DFT results

We ran r²SCAN on neutral Cu_{i} in PtNa2C2 [P-3m1] (30-atom supercell) and found that its largest displacement magnitude among host-lattice atoms is 0.522 angstrom.